Calculated properties

NiGe2 [C2/m, no. 12], [100] axis strained uniaxially by -1.5% by PBEsol+DMFT => maximum PM-phase persistent d-shell moment 0.025 μB, maximum short-time (τ = 0) d-shell moment 0.995 μB, quasiparticle mass enhancement 1/Z 1.114
NaScSn2O6 [P4/mmm, no. 123] by r2SCAN+rVV10 => volume per atom 12 Å³ per atom
TaVPd [P4mm], at 3 GPa by r2SCAN+rVV10 => average DOS within approximately ±0.2 eV of the Fermi level 0.859 states/eV per atom
ordered Hg0.75Zn0.25S0.5Se0.5 [P3m1, no. 156] by LDA => volume per atom 25 Å³ per atom
ZrSn3Se8 [P-3m1, no. 164], shear strain of +2.25% between the [11-20] and [0001] directions by HSE06+D3 => computed Eg 0.9 eV
Mg2PbZnTe4 [Pm, no. 6] by HSE => computed Eg 1.3 eV
IrCu5Al [R3m, no. 160] by PET-OMAD-S (machine-learned potential) => lowest Γ-point phonon frequency excluding acoustic modes (imaginary reported as negative) 46.00 cm^-1
AgGaTe2 [I-42d, no. 122] by GGA-PBEsol (remark: doubtful: the gap is so narrow that the bands may be inverted) => conduction-band effective mass 0.04 mₑ